First-principles data

With hybrid DFT (HSE06), we obtain for CuNCO (space group No. 8) (+3.6% uniaxial strain along [010], other dimensions held) (remark: doubtful) a m$_{h}$* (harmonic average over directions) of 3.125 m_e.